compound	symmetry	case	theory	remark	E_vac − EF [eV]
TaWS₃Te	-	point defect Br(Te) in a sheet, on 1 of 6 sublattice sites	HSE06	doubtful	5.9
YScCu (101)	P4/nmm	t_film = 11.1 Å	HSE06	-	2.8
FrAgF₅ (100)	C2/m	t_film = 4.4 Å	HSE06	-	8.8
CaTi₂Ir₃ (101)	P4/mmm	t_film = 8.7 Å	r2SCAN+SOC	-	3.6